First-principles data

PBEsol gives NbMnCoAl (F-43m) a lowest optical phonon at the zone centre (negative if imaginary) of 221.1 cm⁻¹.
PET-MAD-S 1.6 (machine-learned potential) gives strontium yttrium iridium carbide (SrYIr4C4) (F222) a lowest optical phonon at the zone centre (negative if imaginary) of -89.49 cm⁻¹.
GFN1-xTB (tight binding) gives WZ GaAs (on the lattice of AlAs) a lowest optical phonon at the zone centre (negative if imaginary) of 31.63 cm⁻¹.
PBE predicts that CdSiCS (P3m1) has a lowest optical phonon at the zone centre (negative if imaginary) of 82.40 cm⁻¹.
LDA gives gallium sulfide (Ga2S3) (Imm2) (at 4 GPa) a lowest optical phonon at the zone centre (negative if imaginary) of 82.05 cm⁻¹, a mean electronic relative permittivity of 7.067 and a long-wavelength refractive index (mean over directions) of 2.659. Experimentally, Ga2S3 (γ, F-43m) at ambient pressure has an electronic permittivity of 5.8 (298 K, infrared reflectivity).
revPBE+D3(BJ) predicts that wurtzite AlSb (-1.5% uniaxial strain along [0001]) has a lowest optical phonon at the zone centre (negative if imaginary) of 41.05 cm⁻¹.
PBEsol predicts that zincblende InP (F-43m) (-1.2% biaxial strain in the (001) plane) has a lowest optical phonon at the zone centre (negative if imaginary) of 299.2 cm⁻¹.
LDA gives cassiterite (SnO2) (+1% biaxial strain in the (001) plane) (remark: doubtful) a lowest optical phonon at the zone centre (negative if imaginary) of 111.8 cm⁻¹.
PBE+D3(BJ) gives 1T-SnSe2 (P-3m1) (-2% uniaxial strain along [1-100]) a lowest optical phonon at the zone centre (negative if imaginary) of 121.8 cm⁻¹.
PBEsol predicts that copper zinc oxide (CuZnO2) (P3m1) has a lowest optical phonon at the zone centre (negative if imaginary) of 81.36 cm⁻¹.
MACE-MPA-0 (machine-learned potential) gives HfSnGe2O8 (Cm) a lowest optical phonon at the zone centre (negative if imaginary) of 82.59 cm⁻¹.
MACE-MPA-0 (machine-learned potential) predicts that scandium yttrium nitride (Sc5Y2N7) (C2/m) has a lowest optical phonon at the zone centre (negative if imaginary) of 133.4 cm⁻¹.
PBEsol predicts that CdGeAs2 (I-42d) (on the lattice of CdSiAs2) has a lowest optical phonon at the zone centre (negative if imaginary) of 31.16 cm⁻¹.
PBE gives ScNbMo2Fe2 (Imm2) a lowest optical phonon at the zone centre (negative if imaginary) of 88.95 cm⁻¹.
PBEsol predicts that magnesium zinc oxide (MgZnO2) (P3m1) (-1.5% biaxial strain in the (0001) plane) has a lowest optical phonon at the zone centre (negative if imaginary) of 124.6 cm⁻¹, a mean electronic relative permittivity of 3.775 and a long-wavelength refractive index (mean over directions) of 1.943.
SevenNet-l3i5 (machine-learned potential) predicts that Si2P2O (Cmc21) has a lowest optical phonon at the zone centre (negative if imaginary) of 113.7 cm⁻¹.